DFT results

Crystal & Symmetry & System & Theory & Remark & Maximum zone-center phonon frequency (no LO-TO splitting) [1/cm] \\
\hline
Cs4Cu3Ag & Pmm2, No. 25 & under biaxial strain of +2% in the (001) plane & PBEsol & without LO-TO splitting & 220 \\
Mn2CoGa & F-43m, No. 216 & under biaxial strain of +1.2% in the (001) plane & PBEsol & doubtful; without LO-TO splitting & 285 \\
Zr2AuAs4 & P-4m2, No. 115 & - & PET-OMat-S (machine-learned potential) & without LO-TO splitting & 219 \\
MnRhPtAl & F-43m, No. 216 & in the unit cell of MnCoPtAl & MACE-MPA-0 (machine-learned potential) & without LO-TO splitting & 314 \\